Crystal  Case  Method  Remark  Result
unmodified silver (111)  ordered monolayer of the sulfonic acid C6H6O3S (R-SO3H → RSO3* + ½ H2, R = phenyl)  optB88-vdW on rev-vdW-DF2 geometries  this kind of calculation missed its lab check  packing density with the lowest energy per molecule among 3.47, 3.97 and 4.63 4.63 molecules/nm²
unmodified tungsten (110)  ordered monolayer of the carboxylic acid C12H25NO2 (R-COOH → RCOO* + ½ H2, R = 11-aminoundecyl)  rev-vdW-DF2  this kind of calculation missed its lab check; at one density or more, a carboxylate has bent over, and binds through its carbon too  packing density with the lowest energy per molecule among 3.54, 4.04 and 4.72 3.54 molecules/nm²
clean (1-102) facet of α-phase Al₂O₃  ordered monolayer of the carboxylic acid C13H26O2 (R-COOH → RCOO* + H*, R = dodecyl, H* on a surface anion)  optB88-vdW on rev-vdW-DF2 geometries  this kind of calculation missed its lab check  surface coverage giving the lowest energy per molecule, out of 2.74 and 4.11 4.11 molecules/nm²
clean β-Mo₂N(001) slab  ordered monolayer of the thiol C4H10S (R-SH → RS* + ½ H2, R = butyl)  BEEF-vdW on rev-vdW-DF2 geometries  this kind of calculation missed its lab check; r2SCAN+rVV10's magnetism here may be an artefact  surface coverage giving the lowest energy per molecule, out of 3.69 and 5.54 3.69 molecules/nm²
unmodified ruthenium (0001)  ordered monolayer of the amine C10H6F17N (R-NH2 → RNH2*, R = 1H,1H,2H,2H-perfluorodecyl)  BEEF-vdW on rev-vdW-DF2 geometries  this kind of calculation missed its lab check  packing density with the lowest energy per molecule among 2.27, 2.65 and 3.17 2.65 molecules/nm²
bare NiAl(110)  ordered monolayer of the phosphonic acid C18H39O3P (R-PO(OH)2 → RPO3* + H2, R = octadecyl)  rev-vdW-DF2  this kind of calculation missed its lab check; at one density or more, the molecules pull a cation off the surface, and may etch it  surface coverage giving the lowest energy per molecule, out of 3.46 and 4.33 3.46 molecules/nm²
monoclinic ZrO₂(-111) hydroxylated to 4.5 bridging OH nm⁻²  ordered monolayer of the silanetriol C18H40O3Si (O-H* + R-Si(OH)3 → O-Si(OH)2R* + H2O, R = octadecyl)  rev-vdW-DF2  this kind of calculation missed its lab check; the silanes aren't cross-linked; at one density or more, includes a rearrangement of the surface; at one density or more, protons moved, so the layer isn't quite the equation's product  surface coverage giving the lowest energy per molecule, out of 2.25 and 4.51 2.25 molecules/nm²
uncovered (110) surface of TiO₂ with the rutile structure  ordered monolayer of the phosphonic acid C11H25O3P (R-PO(OH)2 → RPO3H* + H*, R = undecyl, H* on a surface anion)  BEEF-vdW on rev-vdW-DF2 geometries  this kind of calculation missed its lab check; sensitive to the slab's thickness; at one density or more, not every molecule is bonded to the surface; at one density or more, protons moved, so the layer isn't quite the equation's product  packing density with the lowest energy per molecule among 2.61, 3.49 and 5.23 2.61 molecules/nm²
bare Ni(111)  ordered monolayer of the carboxylic acid C5H10O2 (R-COOH → RCOO* + ½ H2, R = butyl)  BEEF-vdW on rev-vdW-DF2 geometries  this kind of calculation missed its lab check  packing density with the lowest energy per molecule among 3.85, 4.81 and 5.5 4.81 molecules/nm²
bare tetragonal SrTiO3(001), TiO2-ended  ordered monolayer of the sulfonic acid C12H26O3S (R-SO3H → RSO3* + H*, R = dodecyl, H* on a surface anion)  optB88-vdW on rev-vdW-DF2 geometries  this kind of calculation missed its lab check  packing density with the lowest energy per molecule among 2.2, 3.3 and 4.95 3.30 molecules/nm²
bare ZrN(100)  ordered monolayer of the carboxylic acid C19H38O2 (R-COOH → RCOO* + ½ H2, R = octadecyl)  rev-vdW-DF2  this kind of calculation missed its lab check  packing density with the lowest energy per molecule among 3.18, 3.82 and 4.77 3.82 molecules/nm²
unmodified aluminum (111)  ordered monolayer of the amine C18H39N (R-NH2 → RNH2*, R = octadecyl)  r²SCAN+rVV10 on rev-vdW-DF2 geometries  this kind of calculation missed its lab check  packing density with the lowest energy per molecule among 3.63, 4.15 and 4.84 3.63 molecules/nm²
unmodified MgO (100) surface  ordered monolayer of the amine C10H6F17N (R-NH2 → RNH2*, R = 1H,1H,2H,2H-perfluorodecyl)  optB88-vdW on rev-vdW-DF2 geometries  this kind of calculation missed its lab check  packing density with the lowest energy per molecule among 2.84, 3.25 and 3.79 2.84 molecules/nm²
unmodified GaN (10-10) surface  ordered monolayer of the carboxylic acid C7HF5O2 (R-COOH → RCOO* + H*, R = pentafluorophenyl, H* on a surface anion)  BEEF-vdW on rev-vdW-DF2 geometries  this kind of calculation missed its lab check  packing density with the lowest energy per molecule among 2.43, 3.04 and 4.06 3.04 molecules/nm²
clean β-Ga₂O₃(010) slab  ordered monolayer of the phosphonic acid C12H27O3P (R-PO(OH)2 → RPO3H* + H*, R = dodecyl, H* on a surface anion)  BEEF-vdW on rev-vdW-DF2 geometries  this kind of calculation missed its lab check; at one density or more, protons moved, so the layer isn't quite the equation's product; at one density or more, includes a rearrangement of the surface  packing density with the lowest energy per molecule among 1.46, 2.91 and 4.37 1.46 molecules/nm²
unmodified palladium (111)  ordered monolayer of the amine C4H11N (R-NH2 → RNH2*, R = butyl)  r²SCAN+rVV10 on rev-vdW-DF2 geometries  this kind of calculation missed its lab check; r2SCAN+rVV10's magnetism here may be an artefact  packing density with the lowest energy per molecule among 3.81, 4.36 and 5.09 3.81 molecules/nm²
uncovered (10-10) surface of hexagonal wurtzite-type ZnO  ordered monolayer of the thiol C12H23F3S (R-SH → RS* + H*, R = 12,12,12-trifluorododecyl, H* on a surface anion)  rev-vdW-DF2  this kind of calculation missed its lab check  packing density with the lowest energy per molecule among 2.39, 2.98 and 3.98 2.98 molecules/nm²
unmodified titanium (0001)  ordered monolayer of the carboxylic acid C7H6O2 (R-COOH → RCOO* + ½ H2, R = phenyl)  r²SCAN+rVV10 on rev-vdW-DF2 geometries  this kind of calculation missed its lab check; r2SCAN+rVV10's magnetism here may be an artefact; at one density or more, a carboxylate has bent over, and binds through its carbon too; at one density or more, without spin, though the layer may be magnetic  packing density with the lowest energy per molecule among 3.37, 3.85 and 4.49 3.37 molecules/nm²
unmodified iridium (111)  ordered monolayer of the amine C6H7N (R-NH2 → RNH2*, R = phenyl)  rev-vdW-DF2  this kind of calculation missed its lab check; at one density or more, not every molecule is bonded to the surface  packing density with the lowest energy per molecule among 3.93, 4.49 and 5.24 3.93 molecules/nm²